Calculated properties

Calculations on a pair of neutral S and Tc atoms in vacuum (lowest-lying state found, measured from the free-atom dissociation limit) with scalar-relativistic Hartree-Fock (remark: not checked against measurements) yield an interaction energy (2 Å apart) of -1.141 eV.
Calculations on a pair of neutral Ti and V atoms in vacuum (lowest-lying state found, measured from the free-atom dissociation limit) with scalar-relativistic r2SCAN (remark: not checked against measurements) yield an interaction energy (0.5 Å apart) of 967.9 eV, an interaction energy (0.6 Å apart) of 530.6 eV and an interaction energy (0.7 Å apart) of 284.5 eV.
Calculations on an adsorbed layer of CO on Al-terminated Al$_3$Ti(110) (slab area 1.4 × 10⁻¹⁴ cm² per cell) with optB88-vdW//rev-vdW-DF2 (remark: not checked against measurements; the surface itself rearranges; at best metastable in rev-vdW-DF2) yield a mean adsorption energy per adsorbate (negative if bound) (10.7 per nm²) of -0.88 eV and a mean adsorption energy per adsorbate (negative if bound) (12.9 per nm²) of -0.82 eV.
Calculations on monoclinic (P21/c) HfO2 with Er on 18.8% of the cation sites and compensating vacancies on 4.69% of the O sites (stress-free, one quasi-random Hf26Er6O61 cell) with HSE06 (remark: not checked against measurements) yield a shortest edge of the pseudocubic cell of 5.196 Å, a middle edge of the pseudocubic cell of 5.204 Å and a longest edge of the pseudocubic cell of 5.337 Å.
Calculations on the N$_{\mathrm{O}}$–H$_{\mathrm{i}}$ center in α-Al$_2$O$_3$ (charge +1, spin 1/2, about C1 symmetry, nucleus: N with 1 H at 1.03 Å and 4 Al at 1.93 to 2.22 Å, part of the defect and with the most spin) with HSE06 yield a net p spin on the atom (in its PAW sphere) of 0.477 electrons.
With HSE06 ΔSCF on r2SCAN+rVV10 geometries, we obtain for a C atom (in C5H5Hf; bonded to H, 2 C and Hf; one of 5 alike) of the adsorbed product of the step O-H* + (O)2Hf(C5H5)(NMe2)* → (O)3Hf(C5H5)* + HNMe2 (earlier: HfCp(NMe2)3 binds at O-H and loses NMe2 as HNMe2, then the grafted group loses NMe2 as HNMe2 to another O-H) on hydroxylated monoclinic HfO2(-111), with 2.3 terminal OH and 2.3 bridging OH per nm² (coverage 0.76 per nm²) (remark: not checked against measurements; the product may have lower forms) a core-level C 1s binding-energy shift (relative to C bonded to H, 2 C and Hf in gaseous HfCp(NMe2)3) of 0.23 eV.
With r2SCAN-D4//PBE0-D3(BJ), we obtain for the gas-phase reaction In(CH2SiMe3)Cl2 → InCl2 + CH2SiMe3 (remark: not checked against measurements) a bond dissociation enthalpy at 298 K of 244.6 kJ/mol.
With ωB97M-V/SMD//B3LYP-D4, we obtain for the aqueous oxidation of the Si-H bond of Si(SiH3)(CH3)(OH)-H (a cluster model of silicon with carbon) by HO2⁻ (explicit solvation by 3 extra waters, 1 molar etchant, oxidation in more than one elementary step) (remark: this method missed its lab check; no saddle was found, so a constrained structure stands in for it) a Gibbs energy of the first transition state relative to the separated reactants (Si-O forms, 25 °C) of 28.5 kJ/mol.
Calculations on the point defect Co$_{\mathrm{i}}$ in B3 AlSb with HSE06 (remark: a lower state may be missing; a further charge may be stable; this method missed its lab check) yield a highest stable charge of 1 e and a lowest stable charge of 0.00 e.
With HSE06 on r2SCAN+rVV10 geometries, we obtain for monoclinic ZrO$_2$, space group P21/c, doped with yttrium (6.25% of cation sites) and containing 1.56% compensating oxygen vacancies (Zr$_{30}$Y$_2$O$_{63}$ SQS supercell, one configuration, matched to the polar phase's (111) plane at +2% biaxial strain, own lowest-energy orientation) (remark: not checked against measurements) a computed band gap (counting any defect levels) of 5.14 eV.
Calculations on the reaction chain-C6* → 2 CCC* on Ni-terminated δ-Ni2Si(100) (axes b < a < c) (chain-C6: a chain of bare carbon atoms) with harmonic transition-state theory on rev-vdW-DF2 (remark: this method missed its lab check on barriers; the surface itself rearranges; a much lower path may exist) yield a log10 of the forward rate constant in s⁻¹ (200 °C) of -8.2, a log10 of the forward rate constant in s⁻¹ (300 °C) of -4.7, a log10 of the forward rate constant in s⁻¹ (400 °C) of -2.2 and a log10 of the backward rate constant in s⁻¹ (300 °C, per site at unit coverages) of 6.6.
With r2SCAN+rVV10, we obtain for the reaction HfCp(NMe2)3 → Hf(C5H5)(NMe2)2* + NMe2* (HfCp(NMe2)3 = (cyclopentadienyl)tris(dimethylamido)hafnium) at a full inhibitor layer of 1-octanethiol (bound by OctSH → C8H17S* + ½ H2; 6.1 per nm²) on Cu(111) (clean surface) (1.48 nm² of surface per supercell) (remark: not checked against measurements; a surface atom is drawn up, over an unknown barrier; from a constrained structure, not a true saddle; its electronic state is in doubt) a transition-state energy (relative to the separated reactants) of 4.24 eV, an activation barrier (from the adsorbed state) of 4.72 eV and a shift of the transition-state energy by the inhibitor (inhibited less uninhibited surface, each at its best site) of 5.02 eV.
Calculations on the point defect Sb$_{\mathrm{Zn}}$ in wurtzite ZnO (P6$_3$mc, hexagonal) (lowest formation energy configuration for each q) with HSE06 (remark: not checked against measurements) yield a lowest principal value of the elastic dipole (positive if it expands the crystal) (charge +3, Fermi level at the valence band top) of 12.9 eV, a middle principal value of the elastic dipole (positive if it expands the crystal) (charge +3, Fermi level at the valence band top) of 20.7 eV and a highest principal value of the elastic dipole (positive if it expands the crystal) (charge +3, Fermi level at the valence band top) of 20.7 eV.
With PBEsol, we obtain for the (012)-twin boundary in the C54 form of TiSi$_2$ (a shortest, c longest) (remark: not checked against measurements) a work of separation of 3.20 J/m².
With rev-vdW-DF2//PBE0-D3(BJ), we obtain for the gas-phase reaction CH3N(CH3)CH2CHNCH3 → HN(CH3)2 + CH2CHNCH2 (remark: not checked against measurements) a reaction enthalpy at 298 K of 78.2 kJ/mol.
Calculations on a shorted capacitor of polar (Pca21) Hf0.5Zr0.5O2 (001) between W(110) electrodes (8 cation planes thick, ordered alloy, bcc W strained to fit the film, abrupt single-domain model, polarization counted from cubic fluorite, with Ta in place of all the outermost cations and 1/2 O added for each outermost cation at its top interface, polarized toward the top interface) with r2SCAN+rVV10 (remark: not checked against measurements) yield an out-of-plane electric field in the film (negative if it opposes the polarization) of -1.9 MV/cm.